Computed values

When Hg<sub>4</sub>CdSe<sub>2</sub>Te<sub>3</sub> in R3m is calculated with PBEsol, the energy of formation is -0.2 eV/atom.
We ran r2SCAN on Ta2Ir5RuGe4 in I4/mmm (+0.8% biaxial strain in the (001) plane) and found that its volume is 15 Å³/atom.
We ran PET-OMat-S (machine-learned potential) on Ba2Ca2ZnCu in Amm2 (remark: without LO-TO splitting) and found that its top optical phonon is 168 cm-1.
We ran LDA on CoCu in Pm-3m (remark: doubtful: it includes the strain energy of another functional's geometry) and found that its energy of formation is 0.3 eV/atom.
We ran DD-PBE0 on delafossite CuAlO2 in R-3m and found that its theoretical smallest direct gap is 4.076 eV.
When FePtAl<sub>2</sub> in P4/mmm is calculated with LDA (remark: without LO-TO splitting), the top optical phonon is 464 cm-1.
We ran rVV10 on C<sub>16</sub>H<sub>8</sub>N<sub>2</sub> in P-1 (remark: doubtful: the cell isn't fully relaxed) and found that its lowest optical phonon at the zone centre (negative if imaginary) is 49.07 cm⁻¹.
We ran r2SCAN on HgAsSb in P3m1 (+1% biaxial strain in the (0001) plane) and found that its energy relative to the unstrained cell is 0.588 meV/atom and its mean in-plane stress, positive in tension is 0.427 GPa.
We ran optB88-vdW on CsCl-type InLa in Pm-3m (on the lattice of MgLa) and found that its density of states within about 0.2 eV of the Fermi level is 0.618 states/eV per atom, its mean Fermi velocity is 3.332 10⁵ m/s, its shear modulus (Hill average) is 18.56 GPa, its transverse speed of sound in a polycrystal is 1.645 km/s and its elastic Debye temperature is 175.6 K.
When Ni<sub>3</sub>Au in P6<sub>3</sub>/mmc (on the lattice of Ni3In) is calculated with HSEsol, the density of states within about 0.2 eV of the Fermi level is 0.310 states/eV per atom, the spin polarisation near the Fermi level is -38.84 % and the largest spin moment on one atom is 0.840 μB.
When KAlSiO<sub>4</sub> in I-4 is calculated with optB88-vdW, the theoretical band gap is 4.6 eV.
We ran r2SCAN on LaAlP2O6 in R-3m (at 5 GPa) (remark: doubtful) and found that its hole mass (harmonic mean over directions) is 2.850 m_e.
When Sn in Cmcm (+3% biaxial strain in the (001) plane) is calculated with r2SCAN, the energy relative to the unstrained cell is 17.40 meV/atom, the mean in-plane stress, positive in tension is 2.300 GPa and the density of states within about 0.4 eV of the Fermi level is 0.100 states/eV per atom.
When Ag<sub>2</sub>In<sub>2</sub>GaSn<sub>3</sub> in C222 is calculated with HSE06 (remark: doubtful: it relaxed to a cell whose proportions differ from the given one's by over 8%), the volume is 24 Å³/atom.
We ran LAK on Sc2ZrIn in P4/mmm and found that its volume is 24 Å³/atom.
We ran HSE06 on Nb<sub>3</sub>VAs<sub>4</sub>Te<sub>4</sub> in C2 (at 2 GPa) and found that its largest spin moment on one atom is 2.220 μB.